Calculated properties

At the r2SCAN + SOC level, monoclinic TaCa2Li3S6 (C2/m) shows an energy separation of the spin-split valence bands of 0.00 meV, a valence-band spin-splitting coefficient α of 0.00 eV Å, a conduction-band spin splitting of 0.00 meV and a coefficient α of the linear-in-k spin splitting in the conduction band of 0.00 eV Å. At the r2SCAN + SOC level, monoclinic Al2CaSr2P4 (C2/m) shows an energy separation of the spin-split valence bands of 0.00 meV, a valence-band spin-splitting coefficient α of 0.00 eV Å, a conduction-band spin splitting of 0.00 meV and a coefficient α of the linear-in-k spin splitting in the conduction band of 0.00 eV Å. According to r2SCAN + SOC, K3Lu(BO3)2 (Pnnm) has an energy separation of the spin-split valence bands of 0.00 meV, a valence-band spin-splitting coefficient α of 0.00 eV Å, a conduction-band spin splitting of 0.00 meV and a coefficient α of the linear-in-k spin splitting in the conduction band of 0.00 eV Å. According to r2SCAN + SOC, PtSO4 (C2/c) has an energy separation of the spin-split valence bands of 0.00 meV, a valence-band spin-splitting coefficient α of 0.00 eV Å, a conduction-band spin splitting of 0.00 meV and a coefficient α of the linear-in-k spin splitting in the conduction band of 0.00 eV Å. At the r2SCAN + SOC level, rhombohedral TaBi2LiS6 (R3) shows an energy separation of the spin-split valence bands of 33 meV and a conduction-band spin splitting of 290 meV. At the r2SCAN + SOC level, Cs2ZnF4 (I4/mmm) shows an energy separation of the spin-split valence bands of 0.00 meV, a valence-band spin-splitting coefficient α of 0.00 eV Å, a conduction-band spin splitting of 0.00 meV and a coefficient α of the linear-in-k spin splitting in the conduction band of 0.00 eV Å. According to r2SCAN + SOC, tetragonal Tl5Te2Br (I4/mcm) has an energy separation of the spin-split valence bands of 0.00 meV, a valence-band spin-splitting coefficient α of 0.00 eV Å, a conduction-band spin splitting of 0.00 meV and a coefficient α of the linear-in-k spin splitting in the conduction band of 0.00 eV Å. According to r2SCAN + SOC, KZn4Sb3O12 (R3) has an energy separation of the spin-split valence bands of 7 meV and a conduction-band spin splitting of 0.00 meV. At the r2SCAN + SOC level, BaZn3(CO3)4 (R32) shows an energy separation of the spin-split valence bands of 0.00 meV and a conduction-band spin splitting of 1 meV. According to r2SCAN + SOC, rhombohedral Bi2SrK7B15O30 (R32) has an energy separation of the spin-split valence bands of 0.00 meV, a conduction-band spin splitting of 0.00 meV and a coefficient α of the linear-in-k spin splitting in the conduction band of 0.07 eV Å. At the r2SCAN + SOC level, SrCaMgF6 (P-31c) shows an energy separation of the spin-split valence bands of 0.00 meV, a valence-band spin-splitting coefficient α of 0.00 eV Å, a conduction-band spin splitting of 0.00 meV and a coefficient α of the linear-in-k spin splitting in the conduction band of 0.00 eV Å. At the r2SCAN + SOC level, monoclinic LiAsSeS (Pm) shows an energy separation of the spin-split valence bands of 82 meV and a conduction-band spin splitting of 120 meV. According to r2SCAN + SOC, monoclinic C11H8Cl2N2OZn (C2/c) has an energy separation of the spin-split valence bands of 0.00 meV, a valence-band spin-splitting coefficient α of 0.00 eV Å, a conduction-band spin splitting of 0.00 meV and a coefficient α of the linear-in-k spin splitting in the conduction band of 0.00 eV Å. At the r2SCAN + SOC level, LiCeBiS4 (Imma) shows an energy separation of the spin-split valence bands of 0.00 meV, a valence-band spin-splitting coefficient α of 0.00 eV Å, a conduction-band spin splitting of 0.00 meV and a coefficient α of the linear-in-k spin splitting in the conduction band of 0.00 eV Å. According to r2SCAN + SOC, monoclinic BiY2Tl3S6 (C2/m) has an energy separation of the spin-split valence bands of 0.00 meV, a valence-band spin-splitting coefficient α of 0.00 eV Å, a conduction-band spin splitting of 0.00 meV and a coefficient α of the linear-in-k spin splitting in the conduction band of 0.00 eV Å. According to r2SCAN + SOC, tetragonal Ba8As4OF2 (I4/mmm) has an energy separation of the spin-split valence bands of 0.00 meV, a valence-band spin-splitting coefficient α of 0.00 eV Å, a conduction-band spin splitting of 0.00 meV and a coefficient α of the linear-in-k spin splitting in the conduction band of 0.00 eV Å. According to r2SCAN + SOC, orthorhombic VO5As (Pna21) has an energy separation of the spin-split valence bands of 1 meV and a conduction-band spin splitting of 0.00 meV. At the r2SCAN + SOC level, triclinic C14H12Br4 (P-1) shows an energy separation of the spin-split valence bands of 0.00 meV, a valence-band spin-splitting coefficient α of 0.00 eV Å, a conduction-band spin splitting of 0.00 meV and a coefficient α of the linear-in-k spin splitting in the conduction band of 0.00 eV Å. According to r2SCAN + SOC, monoclinic Sn2ThO6 (C2/m) has an energy separation of the spin-split valence bands of 0.00 meV, a valence-band spin-splitting coefficient α of 0.00 eV Å, a conduction-band spin splitting of 0.00 meV and a coefficient α of the linear-in-k spin splitting in the conduction band of 0.00 eV Å. At the r2SCAN + SOC level, rhombohedral Cs3B12H12I (R-3m) shows an energy separation of the spin-split valence bands of 0.00 meV, a valence-band spin-splitting coefficient α of 0.00 eV Å, a conduction-band spin splitting of 0.00 meV and a coefficient α of the linear-in-k spin splitting in the conduction band of 0.00 eV Å. According to r2SCAN + SOC, NaLiCeBr6 (P-31c) has an energy separation of the spin-split valence bands of 0.00 meV, a valence-band spin-splitting coefficient α of 0.00 eV Å, a conduction-band spin splitting of 0.00 meV and a coefficient α of the linear-in-k spin splitting in the conduction band of 0.00 eV Å. According to r2SCAN + SOC, triclinic C6H7K2NO9S (P-1) has an energy separation of the spin-split valence bands of 0.00 meV, a valence-band spin-splitting coefficient α of 0.00 eV Å, a conduction-band spin splitting of 0.00 meV and a coefficient α of the linear-in-k spin splitting in the conduction band of 0.00 eV Å. At the r2SCAN + SOC level, K3Bi (P63cm) shows an energy separation of the spin-split valence bands of 0.00 meV and a conduction-band spin splitting of 0.00 meV. According to r2SCAN + SOC, K4ZnO3 (P-1) has an energy separation of the spin-split valence bands of 0.00 meV, a valence-band spin-splitting coefficient α of 0.00 eV Å, a conduction-band spin splitting of 0.00 meV and a coefficient α of the linear-in-k spin splitting in the conduction band of 0.00 eV Å. At the r2SCAN + SOC level, Sr3CaSe4 (P4/mmm) shows an energy separation of the spin-split valence bands of 0.00 meV, a valence-band spin-splitting coefficient α of 0.00 eV Å, a conduction-band spin splitting of 0.00 meV and a coefficient α of the linear-in-k spin splitting in the conduction band of 0.00 eV Å. At the r2SCAN + SOC level, orthorhombic NH4Al(CO3)(OH)2 (Pnma) shows an energy separation of the spin-split valence bands of 0.00 meV, a valence-band spin-splitting coefficient α of 0.00 eV Å, a conduction-band spin splitting of 0.00 meV and a coefficient α of the linear-in-k spin splitting in the conduction band of 0.00 eV Å. At the r2SCAN + SOC level, hexagonal LiGeN (P63mc) shows an energy separation of the spin-split valence bands of 13 meV, a conduction-band spin splitting of 0.00 meV and a coefficient α of the linear-in-k spin splitting in the conduction band of 0.06 eV Å. At the r2SCAN + SOC level, weberite Ca2Sb2O7 shows an energy separation of the spin-split valence bands of 0.00 meV, a valence-band spin-splitting coefficient α of 0.00 eV Å, a conduction-band spin splitting of 0.00 meV and a coefficient α of the linear-in-k spin splitting in the conduction band of 0.00 eV Å. At the r2SCAN + SOC level, monoclinic C8H16FeN4Na2O4S2 (P21/c) shows an energy separation of the spin-split valence bands of 0.00 meV, a valence-band spin-splitting coefficient α of 0.00 eV Å, a conduction-band spin splitting of 0.00 meV and a coefficient α of the linear-in-k spin splitting in the conduction band of 0.00 eV Å. At the r2SCAN + SOC level, triclinic SbOF3 (P-1) shows an energy separation of the spin-split valence bands of 0.00 meV, a valence-band spin-splitting coefficient α of 0.00 eV Å, a conduction-band spin splitting of 0.00 meV and a coefficient α of the linear-in-k spin splitting in the conduction band of 0.00 eV Å. According to r2SCAN + SOC, monoclinic BiInK2O (P21/m) has an energy separation of the spin-split valence bands of 0.00 meV, a valence-band spin-splitting coefficient α of 0.00 eV Å, a conduction-band spin splitting of 0.00 meV and a coefficient α of the linear-in-k spin splitting in the conduction band of 0.00 eV Å. At the r2SCAN + SOC level, tetragonal AgLaOS (P4bm) shows an energy separation of the spin-split valence bands of 0.00 meV, a conduction-band spin splitting of 0.00 meV and a coefficient α of the linear-in-k spin splitting in the conduction band of 0.06 eV Å.